Calculated properties

Task: estimate the HSE06 (partly with r2SCAN force constants) + T-matrix and Boltzmann transport result for Br on O's site in ZnInGaO4 (space group R3m) (ordered model, (1 Ga + 3 Zn)-coordinated O site, charge +1, no free-carrier scattering, averaged over directions) (remark: the same calculation in r2SCAN missed its lab check on dopants that give free carriers; the defect's scattering is probably a little low; the real, disordered material conducts heat much less well).
Answer: threshold defect concentration (lowering the lattice thermal conductivity at 300 K by 10%) 2.3e+19 cm⁻³ and threshold defect concentration (lowering the lattice thermal conductivity at 300 K by 50%) 7.8e+20 cm⁻³

Task: estimate the DFT (r2SCAN) result for the 96 O atoms in amorphous GaZnO_x (Ga/Zn = 2/1) (sample 7, generated by quenching, no defect introduced) (remark: not checked against measurements; a learned potential made the glass).
Answer: mean initial-state O 1s binding-energy shift (of the 3 bonded to 2 Ga, relative to the mean of all) -0.43 eV, mean initial-state O 1s binding-energy shift (of the 43 bonded to 2 Ga and 1 Zn, relative to the mean of all) -0.06 eV, mean initial-state O 1s binding-energy shift (of the 6 bonded to 2 Ga and 2 Zn, relative to the mean of all) 0.38 eV, mean initial-state O 1s binding-energy shift (of the 25 bonded to 3 Ga, relative to the mean of all) 0.36 eV, mean initial-state O 1s binding-energy shift (of the 13 bonded to 1 Ga and 2 Zn, relative to the mean of all) -0.60 eV and mean initial-state O 1s binding-energy shift (of the 3 bonded to 1 Ga and 3 Zn, relative to the mean of all) -0.14 eV

Task: estimate the hybrid DFT (HSE06) result for ruthenium incorporated on the gallium sublattice (RuGa) in luzonite Ga3AlAs4 (atomically ordered alloy).
Answer: zero phonon line (electron capture at charge +1) 0.96 eV, relaxation energy (electron capture at charge +1) 0.18 eV, mean phonon energy (electron capture at charge +1) 22 meV, lower bound on the Huang Rhys factor (electron capture at charge +1) 8.2, classical barrier to nonradiative capture (electron capture at charge +1) 0.84 eV and emission peak if radiative (electron capture at charge +1) 0.78 eV

Task: estimate the hybrid DFT (HSE06) result for W replacing Ga, plus added F, near the interface of an amorphous HfO2 layer on amorphous InGaZnO4 (6.1 Å from interface 1 on the amorphous InGaZnO4 side) (remark: one site in one model; shallow levels aren't counted; includes a wider rearrangement of the stack).
Answer: stable charge across the gap of amorphous InGaZnO4 2 e

Task: estimate the optB86b-vdW on r2SCAN geometries result for dissolved Fe in W2C (space group P-31m) (rich limits set by the pure elements or spontaneous vacancies, ignoring other compounds) (remark: the same calculation in r2SCAN missed its lab check).
Answer: equilibrium activation energy of diffusion by W vacancies, from its most stable site (W-rich) 4.06 eV and equilibrium activation energy of diffusion by W vacancies, from its most stable site (C-rich) 3.98 eV

Task: estimate the r2SCAN ΔSCF on r2SCAN+rVV10 geometries result for an O atom (in O4Ru; bonded to Ru, and to N of the surface) of reacted RuO4 (split into O3Ru (on Ga and N) and O (on Ga)) on clean (10-10)-oriented GaN surface (surface concentration Γ = 1.01 nm⁻²) (remark: its lab check passed, but had no case like this; other products may be lower; less sure, as electrons probably drifted into a level that the hole pulls down).
Answer: core-level O 1s binding energy (from the vacuum level of the adsorbate-free surface, calibrated to one measured line) 537.41 eV

Q: What does HSE06-D3(BJ)//r2SCAN+rVV10 give for the reaction N (adatom) + P (top layer) → N (top layer) + P (adatom) (incorporation of an adatom) on clean (110) face of GaP (1.25 nm² surface cell) (remark: not checked against measurements; includes a rearrangement of the surface)?
A: The incorporation energy (negative if favourable) is -0.22 eV.

Task: estimate the r2SCAN on HSE06 geometries result for the zirconium–vacancy complex (ZrY–VY) in cubic Y2O3 (space group Ia-3, No. 206) (charge -1, spin 1/2, on the Y site with 6 O at a mean 2.28 Å and the Y site with 6 O at a mean 2.28 Å, about C1 symmetry, nucleus: O with 3 Y at 2.15 to 2.20 Å, 3.19 Å from the atom with the most spin) (remark: this charge is never the stable one).
Answer: quadrupole coupling eQVzz/h of ¹⁷O -1.87 MHz and net spin on the atom (in its Voronoi cell) 0.044 electrons

Task: estimate the r2SCAN ΔSCF on r2SCAN+rVV10 geometries result for an O atom (in C4H8O; bonded to C, and to Ti of the surface; accepting an H bond from O) of reacted butanal (turned into C4H9O2 (with OH from the slab, on Ti)) on (001)-oriented anatase TiO2 after surface hydroxylation (4.7 × 10¹⁴ terminal OH groups/cm²) (surface concentration Γ = 0.78 nm⁻²) (remark: the real surface's full reconstruction is left out; other products may be lower).
Answer: core-level O 1s binding energy (from the vacuum level of the adsorbate-free surface, calibrated to one measured line) 536.83 eV, core-level O 1s binding-energy shift (relative to the substrate's own line) 1.17 eV, initial-state part of the O 1s shift (relative to the substrate's own line) 0.31 eV and final-state (screening) part of the O 1s shift (relative to the substrate's own line) 0.86 eV

Q: What does DFT (r2SCAN) give for an O atom (bonded to 2 In and 2 Zn; 3.29 Å from the defect) at an O vacancy (charge 0; the missing O was bonded to 1 In and 3 Zn; nearest metals Zn at 1.9 Å, In at 2.2 Å, Zn at 2.3 Å, Zn at 2.3 Å and In at 3.3 Å) in amorphous InZnO_x (In/Zn = 2/1) (remark: not checked against measurements; a learned potential made the glass; includes a lasting rearrangement of the glass; with the core hole its sign may differ)?
A: The initial-state O 1s binding-energy shift (relative to its element's mean in the defect-free film) is -0.01 eV and the initial-state O 1s binding-energy shift (relative to the same atom without the defect) is -0.18 eV.

Task: estimate the harmonic transition-state theory on RPBE//rev-vdW-DF2 result for the reaction Al(N(CH3)2)2(Cp)* → Al(N(CH3)2)(Cp)* + N(CH3)2* on Al/Cu-terminated η2-CuAl(001) (axes b < c < a).
Answer: log10 of the backward rate constant in s⁻¹ (300 °C, per site at unit coverages) 8.4 and log10 of the reaction probability per collision from the gas (300 °C) -1.4

Q: What does hybrid DFT (HSE06) give for the aluminum–boron complex (AlSi–BC) in 4H-SiC (space group P6_3mc, No. 186) (4H polytype, charge +1, spin 1/2, on the hexagonal site of Si and the quasi-cubic site of C, about Cs symmetry, nucleus: Si with 3 C at 1.87 to 1.90 Å and 1 B at 1.93 Å, 1.93 Å from the atom with the most spin) (remark: this charge is never the stable one; probably depends on the cell's size)?
A: The net spin on the atom (in its Voronoi cell) is 0.000 electrons, the net s spin on the atom (in its PAW sphere) is -0.001 electrons, the net p spin on the atom (in its PAW sphere) is -0.003 electrons and the net d spin on the atom (in its PAW sphere) is 0.004 electrons.

Q: What does DFT (r2SCAN) give for interstitial platinum (Pt_i) in sapphire (Al2O3) (in the most stable geometry along its diffusion pathway) (remark: a rival form or path lies close; the supercell may bias an open shell's anisotropy; not checked against measurements)?
A: The lowest principal value of the elastic dipole (positive if it expands the crystal) (charge +2, Fermi level at the valence band top) is 22.3 eV, the middle principal value of the elastic dipole (positive if it expands the crystal) (charge +2, Fermi level at the valence band top) is 27.4 eV and the highest principal value of the elastic dipole (positive if it expands the crystal) (charge +2, Fermi level at the valence band top) is 58.9 eV.

Task: estimate the G0W0 from r2SCAN + r2SCAN relaxation energies result for barium incorporated on the gallium sublattice (BaGa) in Ga7AlAs8 (space group F-43m, No. 216) (ordered alloy, 24g, As×4 at 2.46 Å on average) (remark: spin-orbit coupling matters here, and is left out; not converged with the cell's size; not checked against measurements).
Answer: transition level above valence band (0/-1) 0.78 eV

Task: estimate the ωB97M-V/SMD//B3LYP-D4 with no outer waters result for the conversion of [Zr(OH)2(H2O)6]²⁺ to [Zr(C3H4O3)(H2O)6]²⁺ in water with uptake of one C3H6O3 and loss of 2 H2O (ligand, in any protonation state: L-lactate) (remark: not checked against measurements, and ωB97M-V/SMD's mean absolute error on binding constants is 9.3 log units).
Answer: log10 of the equilibrium constant at 25 °C 6.0 and standard Gibbs energy of reaction at 25 °C -34.4 kJ/mol

Q: What does ωB97X-D3(BJ) give for the transition state for conversion of GeH4 and PH3 into GeH3PH2 and H2 by homogeneous vapor-phase protonolysis (singlet-state reaction)?
A: The Ge-H distance (breaking bond) is 1.89 Å, the Ge-H Mayer bond order (breaking bond) is 0.43, the H-P distance (breaking bond) is 1.59 Å, the H-P Mayer bond order (breaking bond) is 0.64, the Ge-P distance (forming bond) is 2.54 Å and the Ge-P Mayer bond order (forming bond) is 0.71.

Q: What does hybrid DFT (HSE06) give for interstitial vanadium in zinc-blende SiGe (an ordered alloy, charge +1, spin 2, about Td symmetry, nucleus: Si with 4 Ge at 2.38 to 2.46 Å and 1 V at 2.51 Å, 2.51 Å from the atom with the most spin, mean of 4 alike) (remark: the ground state is unsure; a mean over unlike nuclei or directions; the isotropic part lacks core polarization)?
A: The isotropic ²⁹Si hyperfine coupling a is 11.6 MHz and the axial ²⁹Si hyperfine coupling b (A∥ = a + 2b) is 0.18 MHz.

Task: estimate the DFT (r2SCAN) result for beryllium in place of an titanium atom in amorphous TiB2 (site-averaged) (remark: not checked against measurements; a learned potential made the glass).
Answer: substitution energy (against bulk Be and bulk Ti) 2.47 eV

Task: estimate the BEEF-vdW on rev-vdW-DF2 geometries result for an ordered monolayer of the phosphonic acid C6H6F9O3P (R-PO(OH)2 → RPO3H* + ½ H2, R = 1H,1H,2H,2H-perfluorohexyl) on bare Ir(111) (2.62 molecules per nm², 1 per cell) (remark: not checked against measurements).
Answer: work function of the uncoated surface 5.72 eV

Q: What does hybrid DFT (HSE06) give for S on O's site in beta-Ga2O3 (space group C2/m) (on the O site with 3 Ga neighbours at a mean 1.91 Å, net spin 0 μB at charge +2 and 1 μB at charge +1) (remark: a lower electronic state was found; one charge is never the lowest (negative U); one vibration describes it poorly; from an extrapolated curve; such barriers missed their lab check, and real ones can be far lower)?
A: The classical capture barrier from the configuration-coordinate curves (electron capture at charge +2) is 0.03 eV and the Marcus capture barrier (electron capture at charge +2) is 0.02 eV.

Task: estimate the HSE06 on r2SCAN geometries result for Cl-doped Zn2SnO4 (P4122), 6.25% Cl_O, 3.1×10²¹ cm⁻³ (periodic array of neutral dopants, site beside 3 Zn and 1 Sn, at the undoped r2SCAN lattice, no spin-orbit coupling) (remark: not checked against measurements).
Answer: band velocity relative to the undoped band's (corrected for the array's band folding, at the Fermi surface) 0.99, spectral weight kept by the unfolded band (at the Fermi surface) 89 %, share of the band on Cl (at the Fermi surface) 3.8 % and share of the band on the replaced atom before doping (at the Fermi surface) 3.4 %

Task: estimate the HSE06 on r2SCAN geometries result for an extra Ir atom in hydrogenated amorphous silicon carbonitride (SiCN:H) with 21% H (charge +3, Fermi level at mid-gap, mean over cells' lowest sites) (remark: not checked against measurements; the glass is a bond-switching model; the guest binds to a flaw of the glass in some cells).
Answer: solution energy (against a free Ir atom) -3.42 eV

Q: What does hybrid DFT (HSE06) give for the beryllium–nitrogen complex (BeB–NB) in hexagonal BN (at the measured lattice, charge 0, spin 1/2, about Cs symmetry, nucleus: N with 1 N at 1.40 Å and 2 B at 1.46 to 1.51 Å, 1.4 Å from the atom with the most spin)?
A: The isotropic ¹⁴N hyperfine coupling a is -0.41 MHz, the axial ¹⁴N hyperfine coupling b (A∥ = a + 2b) is 4.91 MHz, the quadrupole coupling eQVzz/h of ¹⁴N is 5.64 MHz, the field-gradient asymmetry η is 0.27, the net spin on the atom (in its Voronoi cell) is 0.076 electrons and the net p spin on the atom (in its PAW sphere) is 0.041 electrons.

Q: What does rev-vdW-DF2 give for the band of the antisymmetric Hf-Cl stretch of Cl bonded to Hf (one mode per cell) at the reacting site after the step Zn-O-H* + HfCl4 → Zn-O-HfCl3* + HCl (earlier: ZnMe2 binds at O-H and loses Me as CH4, then H2O replaces the grafted group's Me with OH, releasing CH4) on low-cristobalite SiO2(101) (single-silanol coverage: 4.9 nm⁻²) (cell area 1.6 nm²) (remark: such values missed their lab check in r2SCAN+rVV10; the product may have lower forms; less sure, as it couples to atoms that were held)?
A: The harmonic wavenumber is 380 cm-1.

Task: estimate the HISS result for C on La's site in hexagonal La2O3 (space group P-3m1) (net spin 2 μB at charge +3 and 1 μB at charge +2) (remark: the same atoms are lower as another defect; the host also self-traps holes; such values missed their lab check).
Answer: vertical photoionization energy (hole release from charge +3) 2.34 eV

Task: estimate the hybrid DFT (HSE06) result for the sulfur–silicon complex (SN–SiAl) in w-AlN (charge +1, spin 1/2, about Cs symmetry, nucleus: Al with 4 N at 1.87 to 1.90 Å, 4.94 Å from the atom with the most spin, mean of 2 alike) (remark: the isotropic part lacks core polarization).
Answer: principal ²⁷Al hyperfine value (smallest in size) 21.6 MHz, principal ²⁷Al hyperfine value (middle in size) 21.7 MHz and principal ²⁷Al hyperfine value (largest in size) 25.1 MHz

Task: estimate the DFT (PBEsol) result for Ge migration by the interstitial mechanism in Cu2O (space group Pn-3m) (path: the lowest for long-range travel, charge +2) (remark: not checked against measurements).
Answer: migration barrier 0.14 eV

Task: estimate the rev-vdW-DF2 result for the transfer of one hydrogen atom from CHCCHCC* to the surface, leaving CCCHCC*, on CoAl(110) (Al/Co-terminated, 5.5 preadsorbed AlCl/nm²) (surface cell area 0.91 nm²) (remark: not checked against measurements; an adsorbed state may be short-lived).
Answer: reaction energy (each species adsorbed separately) -0.25 eV

Q: What does r2SCAN+rVV10 give for a rutile TiO2 supercell (12 formula units) with 2 Zn and 4 Ta substituting for Ti atoms (lowest arrangement found, stress-free, space group Cmmm) (remark: not checked against measurements)?
A: The largest displacement of O from its ideal site is 0.13 Å.

Task: estimate the rev-vdW-DF2 result for the band of the bend of CH bonded to two C and Co (mixed with the C-C stretch of CH bonded to two C and Co; the 3rd highest in wavenumber of 6 such; 2 modes per cell) at the reacting site after the step CoCp(CO)2 → Co(C5H5)(CO)* + CO* on bare Ru(0001) (1.0 nm² cell) (remark: not checked against measurements; the product may have lower forms).
Answer: infrared intensity (per cell, field normal to the surface) 0.5 km/mol

Q: What does DFT (r2SCAN) give for an O atom (bonded to 1 Ga and 3 Zn; 2.66 Å from the defect) at an O vacancy (charge +2; the missing O was bonded to 1 Ga and 3 Zn; nearest metals Ga at 2.0 Å, Zn at 2.1 Å, Zn at 2.6 Å, Zn at 2.7 Å and Ga at 3.2 Å) in amorphous GaZnO_x (Ga/Zn = 1/5) (remark: such values missed their lab check; a learned potential made the glass)?
A: The quadrupole coupling C_Q of ¹⁷O is 3.06 MHz and the field-gradient asymmetry η is 0.60.

Task: estimate the LC-ωPBE-D3(BJ)/SMD//B3LYP-D4 with no outer waters result for the aqueous conversion of [Mn(C2H6O7P2)(H2O)4]⁺ (octahedral, quintet, ligand bound by 2 phosphoryl O, protonated at alcohol O and phosphoryl O ×2) to [Mn(C2H7O7P2)(OH)(H2O)3]⁺ (octahedral, quintet, ligand bound by 2 phosphoryl O, protonated at alcohol O and phosphoryl O ×3) (balanced by liquid water; ligand, in any protonation state: 1-hydroxyethane-1,1-diphosphonate) (remark: not checked against measurements).
Answer: standard Gibbs energy change at 25 °C 5.4 kJ/mol